Calculated properties

The Be–Be complex (Be_C–Be_C) in cubic diamond (carbon) (charge 0, spin 1, about C3v symmetry, nucleus: C with 4 C at 1.54 Å, 2.45 Å from the atom with the most spin, mean of 6 alike) was studied in DFT-HSE06, where its ¹³C isotropic hyperfine parameter a_iso equals 6.87 MHz, its anisotropic ¹³C HFC A_aniso (A∥ = A_iso + 2A_aniso) equals 2.08 MHz, its spin-up minus spin-down electron count in the atom's Voronoi cell equals 0.028 electrons, its local s-channel spin population (PAW-sphere projection) equals 0.003 electrons and its site-projected net spin of p character (PAW sphere) equals 0.020 electrons. Within PBEsol on HSE06 geometries, the F–Sc complex (F_i–Sc_Si) in 4H-silicon carbide [P6_3mc, #186] (4H polytype, charge +1, spin 1/2, on the quasi-cubic site of Si, about Cs symmetry, nucleus: C with 4 Si at 1.87 to 1.90 Å, 2.75 Å from the atom with the most spin, mean of 2 alike) is found to have a ¹³C isotropic hyperfine parameter a_iso of 7.92 MHz, an anisotropic ¹³C HFC A_aniso (A∥ = A_iso + 2A_aniso) of 6.58 MHz and a spin-up minus spin-down electron count in the atom's Voronoi cell of 0.060 electrons.